Relaxed structures from a DFT study of the aqueous cleavage of the Si-O bond of Si(OSi(OH)3)2(OH)-OSi(OH)3 (a cluster model of SiO2) by water (helped by H3PO4); 3 further explicit waters

They can include metastable forms and fragments. Learned potentials proposed many of the starting structures.

The reactants' complex (21 H, 21 O, 1 P and 4 Si atoms, singlet), relaxed in B3LYP-D4 in a continuum of water:
47
pbc="F F F"
O -1.146 -2.769 -0.428
Si 0.016 -2.207 -1.412
O 1.346 -3.128 -1.309
O -0.455 -2.218 -2.999
O 0.277 -0.638 -1.109
Si 1.146 0.694 -0.808
O 1.635 1.399 -2.189
O 0.222 1.692 0.083
Si -1.241 2.411 0.193
O -2.4 1.288 -0.149
O -1.398 3.047 1.674
O -1.41 3.604 -0.903
O 2.474 0.327 0.051
Si 2.985 0.011 1.567
O 2.114 -1.179 2.25
O 2.822 1.336 2.523
O 4.557 -0.405 1.518
O 0.259 1.945 3.487
O -2.737 0.465 -2.578
P -1.794 1.073 -3.666
O -1.142 -0.137 -4.411
O -2.689 1.767 -4.768
O -0.839 2.083 -3.133
O -0.374 -0.664 3.077
O 2.182 -3.719 1.149
O -2.295 -0.979 1.211
H -1.628 -2.13 0.161
H 1.659 -3.393 -0.398
H -0.672 -3.057 -3.433
H 0.875 1.714 -2.734
H -2.4 0.441 0.387
H -0.791 2.705 2.382
H -1.276 3.29 -1.827
H 1.174 -1.019 2.55
H 3.276 2.155 2.27
H 4.892 -0.95 0.79
H 1.195 1.843 3.198
H 0.292 2.317 4.382
H -2.629 0.814 -1.628
H -0.869 -0.934 -3.853
H -3.331 1.189 -5.219
H -0.259 0.288 3.33
H -0.564 -1.134 3.904
H 1.556 -4.286 1.626
H 2.15 -2.851 1.612
H -1.634 -0.868 1.946
H -3.129 -1.237 1.634

The products' complex (21 H, 21 O, 1 P and 4 Si atoms, singlet), relaxed in B3LYP-D4 in a continuum of water:
47
pbc="F F F"
O -1.926 -2.584 2.099
Si -1.395 -1.666 3.324
O 0.148 -2.174 3.635
O -2.372 -1.788 4.616
O -1.369 -0.077 2.962
Si -1.168 0.999 1.767
O -1.532 2.481 2.328
O -2.135 0.622 0.527
Si -2.593 0.044 -0.917
O -1.372 -0.801 -1.606
O -3.907 -0.878 -0.608
O -3.018 1.243 -1.931
O 1.148 2.693 -0.514
Si -0.002 3.569 -1.262
O 0.684 4.919 -1.877
O -1.063 3.924 -0.058
O -0.782 2.731 -2.429
O 4.668 -3.015 -0.731
O 1.858 -1.013 0.372
P 1.29 -2.478 0.313
O 1.651 -3.187 1.672
O 2.121 -3.211 -0.768
O -0.177 -2.515 0.031
O 0.408 0.916 1.309
O 2.485 0.829 -1.768
O 0.274 0.481 -3.357
H -1.355 -2.634 1.291
H 0.686 -1.693 4.283
H -2.503 -2.648 5.042
H -1.439 3.185 1.65
H -0.893 -1.463 -1.035
H -4.326 -1.353 -1.341
H -2.306 1.885 -2.165
H 0.254 5.383 -2.612
H -1.775 4.561 -0.221
H -0.325 1.974 -2.895
H 5.046 -3.371 0.09
H 4.94 -2.082 -0.748
H 1.721 2.039 -1.034
H 1.138 -2.848 2.462
H 3.145 -3.125 -0.729
H 0.183 0.191 -4.277
H 1.256 -0.312 0.792
H 2.416 0.106 -1.114
H 1.804 0.607 -2.446
H -0.321 -0.097 -2.816
H 0.727 1.632 0.692

An intermediate (21 H, 21 O, 1 P and 4 Si atoms, singlet), relaxed in B3LYP-D4 in a continuum of water:
47
pbc="F F F"
O 3.858 -0.566 1.911
Si 2.302 -0.835 1.513
O 2.18 -2.295 0.765
O 1.498 -0.818 2.937
O 1.783 0.297 0.489
Si 0.775 1.422 -0.148
O 1.241 2.996 -0.22
O -0.455 0.948 -1.125
Si -1.286 -0.094 -2.033
O -0.617 -1.595 -1.865
O -2.831 -0.237 -1.503
O -1.337 0.383 -3.582
O -0.256 1.523 1.265
Si -0.231 2.332 2.675
O -1.706 2.291 3.383
O 0.21 3.861 2.259
O 0.816 1.7 3.747
O 2.069 -1.536 -2.017
O -2 -0.436 1.196
P -1.598 -1.888 1.666
O -2.929 -2.692 1.591
O -0.602 -2.467 0.585
O -0.954 -1.946 3.001
O 1.984 1.219 -1.763
O -3.91 -2.809 -0.789
O 0.765 2.059 -4.065
H 4.465 -0.217 1.241
H 1.262 -2.631 0.694
H 0.618 -1.275 3.016
H 0.922 3.556 0.515
H 0.362 -1.662 -2.037
H -2.911 -0.154 -0.533
H -0.621 0.998 -3.876
H -2.457 2.684 2.914
H 0.491 4.503 2.927
H 1.119 0.776 3.575
H 2.3 -1.93 -1.149
H 2.579 -2.025 -2.682
H -1.309 0.299 1.265
H -3.341 -2.766 0.652
H -0.699 -2.176 -0.38
H 1.612 1.587 -2.604
H 2.15 0.26 -1.934
H -3.579 -2.005 -1.243
H -3.533 -3.554 -1.283
H 1.277 1.917 -4.878
H 0.523 3 -4.078

An intermediate (21 H, 21 O, 1 P and 4 Si atoms, singlet), relaxed in B3LYP-D4 in a continuum of water:
47
pbc="F F F"
O 2.01 -1.123 1.494
Si 2.114 -0.718 -0.092
O 3.509 0.098 -0.341
O 2.065 -2.034 -1.053
O 0.928 0.294 -0.488
Si -0.113 1.546 -0.448
O 0.23 2.962 0.315
O -1.54 1.298 -1.192
Si -2.534 0.255 -1.949
O -3.234 0.97 -3.234
O -1.647 -1.015 -2.503
O -3.676 -0.314 -0.941
O -0.81 0.959 1.193
Si -0.344 1.375 2.764
O 1.251 1.095 2.901
O -1.258 0.529 3.789
O -0.675 2.948 3.008
O 0.449 0.176 -3.769
O -1.973 -1.242 0.933
P -1.219 -2.546 0.803
O -2.335 -3.674 0.965
O -0.645 -2.695 -0.677
O -0.074 -2.78 1.745
O 0.63 2.221 -2.039
O -0.486 -1.942 4.321
O 3.193 2.511 -1.71
H 1.286 -1.78 1.698
H 4.367 -0.291 -0.111
H 1.2 -2.495 -1.06
H 0.628 3.68 -0.197
H -3.715 1.804 -3.12
H -0.855 -0.753 -3.038
H -3.289 -0.734 -0.136
H 1.608 0.267 2.495
H -0.97 -0.401 4.032
H -0.427 3.514 2.255
H 1.288 -0.313 -3.724
H 0.31 0.362 -4.712
H -1.308 0.043 1.109
H -1.993 -4.585 0.957
H -1.084 -2.128 -1.377
H 3.442 3.262 -1.149
H 0.559 1.552 -2.778
H -0.303 -2.307 3.42
H 0.365 -1.964 4.784
H 3.442 1.708 -1.198
H 1.628 2.403 -1.947
